PBE+D3(BJ) run on ordered MoSe₀.₅Te₁.₅ (space group P3m1), +1% uniaxial strain along [11-20] finished: ⟨ε_⊥⟩ = -0.190 %
GFN1-xTB (tight binding) run on lonsdaleite Ge, -2% biaxial strain in the (0001) plane finished: strain energy = 9.375 meV atom⁻¹, mean in-plane normal stress in the tension-positive convention = -3.171 GPa
DFT-r2SCAN run on ordered In₀.₅Ga₀.₅As₀.₅Sb₀.₅ (space group P3m1), -0.5% biaxial strain in the (0001) plane finished: electronic density of states near the Fermi level (within about 0.2 eV) = 0.090 states/eV per atom
DFT (LDA) run on Hf₄SO₇ (space group P1), +2% uniaxial strain along [010] finished: m_h* (harmonic average over directions) = 1.465 mₑ, strain energy = 2.459 meV atom⁻¹, axial stress under uniaxial loading (tensile positive) = 3.597 GPa